Calculated properties

compound  space group  functional  remark  formation energy referenced to the Fm-3m phases of Pb2TiSnO6 and Sr2TiSnO6 [meV/atom]
SnTiPbSrO6  F-43m, No. 216  PBE+U  doubtful: the cell and its end members may not have kept one structure  -1.186